Computed values

Compound & Symmetry & System & Functional & Result & measured \\
\hline
ZnSnAsP & I2_12_12_1 & +2.4% strain applied along the [100] axis & HSE06 & lattice constant a 5.892 Å; lattice constant b 5.734 Å; lattice constant c 11.48 Å; density 4.968 g/cm³; mean distance to the nearest neighbour 2.462 Å; shortest distance from P to its first shell of neighbours 2.413 Å & - \\
MoPO5 & C2/c & under 8 GPa & r2SCAN & lattice constant a 7.399 Å; lattice constant b 6.718 Å; lattice constant c 7.237 Å; density 4.439 g/cm³; mean distance to the nearest neighbour 1.619 Å; longest distance from P to its first shell of neighbours 1.529 Å & MoPO5 (P4/n) at ambient pressure: density 4.06 g/cm³ (single crystal, directly measured density) \\
In7GaAs4Bi4 & Pm & +0.5% strain applied along the [010] axis & r2SCAN & lattice constant a 7.790 Å; lattice constant b 4.527 Å; lattice constant c 15.01 Å; density 6.401 g/cm³; mean distance to the nearest neighbour 2.702 Å; shortest distance from Bi to its first shell of neighbours 2.729 Å & - \\
CrPt2In & P4/mmm & +1.2% biaxial strain in the (001) plane & r2SCAN & lattice constant a 4.173 Å; lattice constant c 3.767 Å; density 14.10 g/cm³; mean distance to the nearest neighbour 2.811 Å; shortest distance from Cr to its first shell of neighbours 2.811 Å; longest distance from Cr to its first shell of neighbours 2.951 Å & - \\